Calculated properties

According to r²SCAN, Ti5Cr3 in P4/mmm (on the lattice of V5Cr3) has an avg. NN distance r_NN of 2.454 Å and an avg. 1NN shell distance (Ti site) of 2.693 Å. According to r²SCAN, tetragonal Ti4MoCu3 in P4/mmm, tetragonal (-2.4% uniaxial strain along [100], other dimensions held) has an avg. NN distance r_NN of 2.653 Å, a smallest first-neighbour distance of copper of 2.643 Å and a largest Cu–ligand distance in the first coordination shell of 3.133 Å. According to GGA-PBEsol, tetragonal Na2CdSnSe4 in I-4, tetragonal (on the lattice of Na2MnSnSe4) has an avg. NN distance r_NN of 2.615 Å and an average of the 4 shortest interatomic distances from the Cd site of 2.602 Å. According to r²SCAN, orthorhombic Hf2Ti2In in Pmmm, orthorhombic (+2% biaxial strain in the (001) plane, other dimensions held) has an avg. NN distance r_NN of 2.980 Å, a smallest first-neighbour distance of hafnium of 2.967 Å and a largest Hf–ligand distance in the first coordination shell of 3.271 Å. At the GGA-PBEsol level, monoclinic ScMnCl5 in C2/c, monoclinic (spins up-down-up-down) shows an avg. NN distance r_NN of 2.364 Å. At the HSE06 level, hexagonal WO3 in P6/mmm, hexagonal (+1.12% shear strain between [1-100] and [0001]) shows an avg. NN distance r_NN of 1.896 Å, a smallest first-neighbour distance of oxygen of 1.895 Å and a largest O–ligand distance in the first coordination shell of 1.898 Å. According to r²SCAN, tetragonal KCoF3 in P4/mmm, tetragonal (+1.5% uniaxial strain along [001], other dimensions held) has an avg. NN distance r_NN of 2.186 Å, a smallest first-neighbour distance of potassium of 2.842 Å and a largest K–ligand distance in the first coordination shell of 2.879 Å. According to r2SCAN+rVV10, rhombohedral Ge3Bi2Te6 in R-3m, rhombohedral (+3.6% shear strain between [1-100] and [0001]) has an avg. NN distance r_NN of 2.991 Å, a smallest first-neighbour distance of tellurium of 2.958 Å and a largest Te–ligand distance in the first coordination shell of 3.262 Å. According to r²SCAN, In3Ga4AlP8 in Pm (+2.25% shear strain between [100] and [010]) has an avg. NN distance r_NN of 2.392 Å, a smallest first-neighbour distance of indium of 2.491 Å and a largest In–ligand distance in the first coordination shell of 2.559 Å. According to r²SCAN, a two-dimensional (2D) nanosheet of BiSb3SeTe5 (+4% uniaxial strain in its plane, at right angles to a shortest lattice vector, other dimensions held) has an avg. NN distance r_NN of 2.917 Å, a vertical height h between the lowest and highest atoms of 7.416 Å, a smallest first-neighbour distance of tellurium of 2.906 Å and a largest Te–ligand distance in the first coordination shell of 3.474 Å. According to HSE06+D3, monoclinic Cu3Al2GaSe6 in C2, monoclinic (on the lattice of Cu3Al2InSe6) has an avg. NN distance r_NN of 2.469 Å and an average of the 8 shortest interatomic distances from the Ga site of 2.661 Å. According to r²SCAN, NiSi in Pmmn (+2.4% shear strain between [100] and [001]) has an avg. NN distance r_NN of 2.333 Å, a smallest first-neighbour distance of nickel of 2.333 Å and a largest Ni–ligand distance in the first coordination shell of 2.678 Å. At the r²SCAN level, Hf5Te4 in I4/m (+4.5% shear strain between [001] and [100]) shows an avg. NN distance r_NN of 2.903 Å, a smallest first-neighbour distance of hafnium of 2.878 Å and a largest Hf–ligand distance in the first coordination shell of 3.786 Å. At the GGA-PBEsol level, D019 Fe3Ga (spins 120° order) shows an avg. NN distance r_NN of 2.471 Å. According to r²SCAN, tetragonal Ta5RuGe2 in P-4m2, tetragonal (on the lattice of V5RuGe2) has an avg. NN distance r_NN of 2.427 Å and an average of the 14 shortest interatomic distances from the Ta site of 2.745 Å. At the GGA-PBEsol level, monoclinic Cu2ZnGeSe3Te in Cm, monoclinic (on the lattice of Cu2ZnSnSe3Te) shows an avg. NN distance r_NN of 2.456 Å and an average of the 4 shortest interatomic distances from the Ge site of 2.521 Å.